formula	symmetry	case	observed	method	remark	result
Yb2OS2	P21/c	-	-	DFT (r2SCAN)	-	minimum atomic pair distance r_min 2.191 Å
NbInO3	-	neutral antisite indium on the niobium sublattice (InNb) in a sheet, 30-atom simulation cell	-	DFT (r2SCAN)	-	distance between the outermost atomic planes 4.745 Å; average outward breathing displacement of the defect's nearest neighbours 0.152 Å; maximum host-atom displacement 0.295 Å
Y2PTe	P63/mmc	tantalum-on-yttrium substitution (TaY), 1 of 16 replaced	-	DFT (r2SCAN)	-	density of electronic states g(E) within roughly 0.4 eV on either side of the Fermi level 0.356 states/eV per atom
FeAg3F7	Cmmm	Br substituting for F (2-fold site), 3.57% Br	-	hybrid DFT (HSE06)	not the ground state; doubtful: the cell isn't fully relaxed	density of electronic states g(E) within roughly 0.4 eV on either side of the Fermi level 0.010 states/eV per atom; total spin magnetic moment of the cell 16 μ_B; highest spin magnetic moment among all atomic sites 4.247 μ_B
AlPt6Mg5	Immm	-	-	DFT-PBEsol	-	density of electronic states g(E) within roughly 0.4 eV on either side of the Fermi level 0.227 states/eV per atom
cubic La2O3	-	-	La2O3 (C-form, Ia-3): optical gap = 5.6 eV (film, onset of strong absorption, UV absorption edge)	DD-r2SCANH	-	calculated largest gap near E_F 5.849 eV; calculated highest occupied to lowest unoccupied eigenvalue gap 5.849 eV
Ir3Sc2Y(110)	P4/mmm	d_slab = 4.6 Å	-	MGGAC	doubtful	electron work function 3.85 eV
filled skutterudite SnCo4Sb12	-	rhodium-on-cobalt substitution (RhCo), 1 of 8 replaced	-	vdW-DF3-opt2	-	density of electronic states g(E) within roughly 0.4 eV on either side of the Fermi level 0.360 states/eV per atom
In5Se8	I-4m2	neutral In-on-Se antisite (3-fold site), 26-atom cell	-	DFT (r2SCAN)	-	average outward breathing displacement of the defect's nearest neighbours 0.251 Å; maximum host-atom displacement 0.596 Å
Al6Ni2CoRu3	Amm2	neutral ruthenium monovacancy (VRu) (next to 8 Al, 1 Ni and 5 Ru), 24-atom simulation cell	-	DFT (LDA)	-	density of electronic states g(E) within roughly 0.4 eV on either side of the Fermi level 0.389 states/eV per atom
Sn3Pd4Mg2	-	(001) thin film, t_film ≈ 9 Å, surface ∥ parent {0001}_hex, Pb replacing the outermost Sn	-	DFT-PBEsol	-	electron work function 4.27 eV
PbSi2C3	P3m1	neutral C vacancy (site 4 of 6), 36-atom cell, from the pure elements	-	vdW-DF-C09	doubtful: it includes the strain energy of another functional's geometry	formation energy 3.47 eV